TiWO₄ (#65), +3.6% shear strain between [100] and [001] | PET-OMat-S (machine-learned potential) (remark: doubtful: it relaxed to a cell whose proportions differ from the given one's by over 8%) | energy relative to the unstrained cell 3.460 meV/atom | shear stress 2.637 GPa